When wurtzite AlN with In on 25% of the cation sites, with the dopants filling adjacent basal planes in turn (stress-free, Al36In12N48 cell, uniform polarization reversal through the layered hexagonal structure) is calculated with r2SCAN+rVV10 (remark: this method missed its lab check; real films switch at far lower fields), the intrinsic coercive field for forward switching, from the steepest slope of the energy path is 40.3 MV/cm and the backward intrinsic coercive field (maximum-slope estimate from the switching path) is 40.4 MV/cm.
We ran HSE06 on r2SCAN geometries on an In atom (bonded to 6 O at 2.11 to 2.34 Å) in non-crystalline In–Ga–Zn oxide with [In]:[Ga]:[Zn] = 4:2:3 (pristine structure from quench run 4) (remark: such values missed their lab check, which had only other elements; a learned potential made the glass) and found that its ¹¹⁵In C_Q is 96 MHz.
We ran LAK on r2SCAN geometries on an O atom (bonded to 1 Ga and 2 Zn; 3.85 Å from the defect) at interstitial H (charge -1; as a hydroxyl; nearest metals Zn at 2.4 Å, Zn at 2.4 Å, Ga at 2.6 Å, In at 2.9 Å and In at 3.5 Å) in amorphous InGaZnO4 of low density (5.24 g/cm³) (remark: such values missed their lab check; a learned potential made the glass; it may ionize in a larger cell; metals trap two of the electrons, and in HSE06 such forms are almost never as stable as charge +1) and found that its ¹⁷O C_Q is 4.77 MHz.
When an O vacancy in amorphous In-Zn oxide (In:Zn = 1:5) (150-atom sample no. 4) is calculated with HSE06 (relaxed in HSE06) (remark: a learned potential made the glass; not checked against measurements; the RPA puts such levels lower in energy; corrected for the glass's own relaxation), the EC − ε(+2/0) with each charge state at its lowest-energy site is -0.49 eV.
We ran RPBE//r2SCAN+rVV10 on the ligand transfer F* + SiHCl(CH3)2 → Cl* + SiHF(CH3)2, which hands Cl to a top In atom (originally bonded to 6 F) on InF3(01-12) slab (surface area of 1.17 nm² per cell) (remark: not checked against measurements) and found that its energy of adsorption before the reaction step (negative if bound) is 0.28 eV, its energy change of reaction, separated reactants to products after desorption is -0.55 eV, its reaction energy from the separated reactants to the adsorbed products, before desorption is -0.33 eV and its desorption energy of the gaseous reaction product is -0.22 eV.
When a free-standing (100) slab of monoclinic (P21/c) HfO2 with 6 cation layers (under +3% biaxial strain, clean surfaces) is calculated with one-shot HSE06 on r2SCAN+rVV10 orbitals and geometries (remark: not checked against measurements), the E_surf (mean of both faces, relative to the equally strained crystal) is 1.71 J/m2, the energy difference ΔE relative to the undeformed monoclinic (P21/c) bulk crystal is 587.0 meV per cation and the bulk energy difference ΔE (equally strained parent crystal minus unstrained monoclinic P21/c) is 74.8 meV per cation.
When an O atom (bonded to 3 In; 3.86 Å from the defect) at interstitial H (charge -1; as a hydroxyl; nearest metals Zn at 2.4 Å, Zn at 2.5 Å, In at 2.6 Å, In at 2.8 Å and In at 3.0 Å) in non-crystalline In–Ga–Zn oxide with [In]:[Ga]:[Zn] = 2:1:1 is calculated with r2SCAN meta-GGA (remark: such values missed their lab check; a learned potential made the glass; metals trap two of the electrons, and in HSE06 such forms are almost never as stable as charge +1), the ¹⁷O C_Q is 4.53 MHz and the EFG tensor asymmetry is 0.41.
We ran TASK on r2SCAN geometries on the shifted antiphase boundary on (110) in InAs in F-43m (after sliding sideways from the ideal structure, repeated every 30 Å) (remark: not checked against measurements) and found that its theoretical band gap of the unfaulted crystal is 0.678 eV.
We ran HSE06 + Boltzmann transport with a constant mean free path on LaPt2B in P6222 (r²SCAN geometry) (remark: the same calculation in r2SCAN missed its lab check) and found that its apparent carrier concentration from the magnitude of the mean Hall coefficient at 295 K is 0.886 ×10²² cm⁻³ and its 295 K Hall mobility per nm of MFP is 2.19 cm2/V·s.
We ran harmonic transition-state theory on rev-vdW-DF2 on C2H4* dissociation to CH2CH* and H* on the Al/Sc-terminated Al3Sc(111) surface at a preadsorbed N coverage of 13.8 nm⁻² (in-plane cell area 1.16 nm²) (remark: this method missed its lab check on clean surfaces' barriers; the surface itself rearranges; the layer rearranges into a lower form than its reference; the layer has a lower arrangement that the search missed; the barrier may be too high, as the path starts above the reactants' lowest state; counts from the reactant's rearranged layer; the top may be too high, as its layer is in a higher form than the reactant's; the layer is metastable) and found that its log₁₀ of the forward rate constant kf (s⁻¹) at 200 °C is -7.4, its log₁₀ of the forward rate constant kf (s⁻¹) at 300 °C is -3.8 and its log₁₀ of the forward rate constant kf (s⁻¹) at 400 °C is -1.3.
We ran PBEsol (partly with r2SCAN force constants) + T-matrix and Boltzmann transport on substitutional Sr on the Al site in aluminum nitride (1×10²⁰ cm⁻³ of defects in the -1 charge state, neglecting phonon-carrier scattering) (remark: the same calculation in r2SCAN missed its lab check on dopants that give free carriers; the defect's scattering is probably a little low) and found that its lattice thermal conductivity perpendicular to the c axis at room temperature is 106 W m⁻¹ K⁻¹ and its κL ∥ c at room temperature is 106 W m⁻¹ K⁻¹.
We ran r2SCAN+rVV10//rev-vdW-DF2 on the reaction Mo((CH3)3CN)2Cl2(g) + 5 HCOOH(g) → Mo(s) + 2 CH3CN(g) + 9 HCHO(g) + 2 HCl(g) + H2O(g) (remark: this method missed its lab check, putting depositions too far uphill) and found that its ΔEel for the reaction is 13.67 eV, its thermodynamic driving force as ΔG of reaction at 200 °C, each gas at 1 bar is 6.58 eV, its thermodynamic driving force as ΔG of reaction at 300 °C, each gas at 1 bar is 5.34 eV and its thermodynamic driving force as ΔG of reaction at 400 °C, each gas at 1 bar is 4.10 eV.